We ran DFT (r2SCAN) on amorphous 50In2O3-46.2GeO2-3.8Ga2O3 (mol%) (remark: a learned potential made the glass) and found that its ε(0) is 14.4.

When a-Zr0.38Al0.37Y0.25O1.127N0.376 is calculated with DFT (r2SCAN) (remark: a learned potential made the glass), the ε(0) is 19.4.

When a-Sb19As12Te38Se31 is calculated with DFT (r2SCAN) (remark: a learned potential made the glass), the ε(0) is 31.2.

When amorphous 85.1SiO2-14.9B2O3 (mol%) is calculated with DFT (r2SCAN) (remark: a learned potential made the glass), the ε(0) is 3.73.

We ran DFT (r2SCAN) on a-B15C39H46 (density 2.179 g/cm³) (remark: a learned potential made the glass) and found that its ε(0) is 6.71.

We ran DFT (r2SCAN) on a-Si24Ag15Sb10Se51 (remark: a learned potential made the glass) and found that its ε(0) is 15.0.

When amorphous 80.2SiO2-7Y2O3-12.8SrO (mol%) is calculated with DFT (r2SCAN) (remark: a learned potential made the glass), the ε(0) is 6.58.

We ran DFT (r2SCAN) on amorphous 72.6SnO2-12.7In2O3-8.9Ga2O3-5.7Al2O3 (mol%) (remark: a learned potential made the glass) and found that its ε(0) is 14.1.